With r2SCAN+rVV10 with HSE06 band edges, we obtain for the Ba self-interstitial (Baᵢ) in Ba1 Cl6 Pt1 (C2/c, No. 15) (remark: further charges may be stable) an emission width at 300 K (hole capture at charge +1) of 0.50 eV.
Calculations on the (213̄4) O12 Te1 Y6 surface (R3̄, No. 148) (Y₂O₃ termination above Y₂TeO₆, from the bulk band edges) with HSE06 yield an electron affinity of 1.61 eV.
Calculations on a H interstitial defect (Hᵢ) in N6 Sc5 Y1 (C2/m, No. 12) with DD-RSH-CAM yield a transition level above valence band (+1/0) of 0.97 eV and a transition level below conduction band (+1/0) of 0.00 eV.
Calculations on the (0 0 1) face of gasparite-(La) (LaAsO₄) (O termination above 2 O) with r2SCAN yield a surface energy of 0.67 J/m2.
Calculations on the (1 1 0) Ca6 In1 O8 surface (Fm3̄m, No. 225) (Ca₂InO₄ termination above 2 O) with r2SCAN yield a work function of 5.14 eV.
Calculations on a single copper impurity atom in tetragonal Cr₂B with r2SCAN (remark: it replaces Cr; with a chemical potential of 0.0 eV for the replaced atom) yield a heat of solution from its element of 1.20 eV.
Calculations on a N dopant on a Si site (N_{Si}) in ordered TiPtSn₀.₅Si₀.₅ (Pm, No. 6) (1a site, fractional coordinates 0.25, 0, 0.24, growth limit where the defect forms most readily) with r2SCAN with HSE06 band edges (remark: further charges may be stable) yield a formation energy with Fermi level at valence band top (charge +1) of 5.77 eV, a formation energy with Fermi level at valence band top (charge 0) of 6.03 eV, a formation energy with Fermi level at valence band top (charge -1) of 6.11 eV, a formation energy with Fermi level at valence band top (charge -2) of 6.85 eV and a formation energy with Fermi level at valence band top (charge -3) of 7.90 eV.
Calculations on the (0 1 0) Mg1 Se3 Zn2 surface (Cc, No. 9) (Zn₂Se₂ termination above MgZnSe₂, from the bulk band edges) with r2SCAN yield an electron affinity of 3.94 eV.
Calculations on a neutral vacancy on the Ir sublattice (V_{Ir}) in Cu3Au-type TiIr₃ (Ir-rich chemical potentials) with r2SCAN yield a unrelaxed formation energy of 3.27 eV and a change of net moment of 0.0 μB.
With r2SCAN with HSE06 band edges, we obtain for Ca on In's site in ZnInGaO4 (R3m) (remark: further charges may be stable) a unpaired electrons (charge 0) of 1 and a unpaired electrons (charge -1) of 0.00.
Calculations on a Ti dopant on a Ga site (Ti_{Ga}) in zinc-blende GaAs (F4̄3m, No. 216) (in the growth environment that most promotes this defect) with r2SCAN with HSE06 band edges yield a formation energy with Fermi level in mid gap of 1.73 eV.
With r2SCAN, we obtain for the (100) surface of V3Sn (Pm-3n) (ending in half a plane of V over V2Sn) an outer atoms move out from slab middle (V) of -0.18 Å.
Calculations on the (1 0 3) Ag1 Al2 Cu1 S4 surface (I4̄2m, No. 121) (a half layer of Ag termination above S, from the bulk band edges) with HSE06 yield an electron affinity of 3.45 eV.
Calculations on the (1 0 0) ordered CdTe₀.₇₅S₀.₂₅ surface (Pmn2₁, No. 31) (Cd₂TeS termination above Cd and, on the other side, Cd termination above 2 Te) with r2SCAN+rVV10 yield a mean surface energy of 0.37 J/m² and a mean tensile surface stress averaged over directions of 0.3 N/m.
Calculations on the (101̄1) B3 Co7 Sm2 surface (P6/mmm, No. 191) (Sm termination above CoB and 3 Co) with r2SCAN yield a work function of 3.49 eV.
Calculations on the Be–S complex (Be_{Ga}–S_{O}) in beta-Ga₂O₃ with HSE06 yield a binding energy (positive if they attract) (Fermi level at mid-gap) of 0.45 eV, a binding energy (positive if they attract) (Fermi level at the conduction band's bottom) of 0.44 eV and a binding energy (positive if they attract) (between neutral defects) of 1.20 eV.